With HSE06+D3(BJ), we obtain for C10H8N2S (P-1, no. 2) (remark: without LO-TO splitting) a maximum zone-center phonon frequency (no LO-TO splitting) of 3243 cm⁻¹. With BLYP, we obtain for Al2AuLiSe4 (I-42m, no. 121) (remark: without LO-TO splitting) a maximum zone-center phonon frequency (no LO-TO splitting) of 380 cm⁻¹. Calculations on Al7Cu4Co (Cmm2, no. 35) with EAM (force field) (remark: without LO-TO splitting) yield a maximum zone-center phonon frequency (no LO-TO splitting) of 317 cm⁻¹. Calculations on NiLuP2 (P4/nmm, no. 129) with PBEsol (remark: without LO-TO splitting) yield a maximum zone-center phonon frequency (no LO-TO splitting) of 352 cm⁻¹. Calculations on IrNi5CuAg (Immm) with MACE-MPA-0 (machine-learned potential) (remark: without LO-TO splitting) yield a maximum zone-center phonon frequency (no LO-TO splitting) of 279 cm⁻¹. With SevenNet-0 (machine-learned potential), we obtain for NbZrO4 (Pmmm, no. 47) (remark: without LO-TO splitting) a maximum zone-center phonon frequency (no LO-TO splitting) of 627 cm⁻¹. Calculations on BiAgSiSe4 (I-4, no. 82) with PET-OMAD-S (machine-learned potential) (remark: without LO-TO splitting) yield a maximum zone-center phonon frequency (no LO-TO splitting) of 393 cm⁻¹. Calculations on Pt5O8 (F-43m, no. 216) with PET-OMat-S (machine-learned potential) (remark: without LO-TO splitting) yield a maximum zone-center phonon frequency (no LO-TO splitting) of 538 cm⁻¹.